Crystal & System & Functional & Remark & Solution energy (taking up fluorite CeO2 and giving off monoclinic HfO2) [eV per Ce] \\
\hline
slab model of the monoclinic HfO$_{2}$ ($\bar{1}$11) surface (P21/c, free-standing, 6 cation layers) & bare, doped with 1 Ce for Hf per 44 Å² cell, dopants in the second cation layer & one-shot HSE06 on r²SCAN+rVV10 orbitals and geometries & not checked against measurements & 0.828 \\